Simulation summary

Q: What does rev-vdW-DF2//r²SCAN+rVV10 give for the removal of one surface atom as SiCl4(g) on initially bare α-quartz SiO2(0001), closed by siloxane bridges, after adsorbing 7.0 HCl per nm² (1.44 nm² cell) (remark: not checked against measurements; a rebuilt layer, which a real surface needn't reach; an upper bound)?
A: The ΔE_rem (minimum over sites found, any ligands supplied by the surface) is 2.53 eV.

Q: What does r²SCAN+rVV10//rev-vdW-DF2 give for solid Cu4(C9H18N3)2(hmds)2 (C9H18N3 has SMILES CCN(CC)C(=[N-])N1CCCC1) (molecular crystal, SG P1̄, 1 f.u./primitive cell) (remark: the same calculation in rev-vdW-DF2 missed its lab check on differences between like compounds)?
A: The E_sub (no ZPE or thermal corrections) is 230.8 kJ mol⁻¹ and the latent heat of sublimation at 298 K, estimated by subtracting 2RT from the static energy is 225.8 kJ mol⁻¹.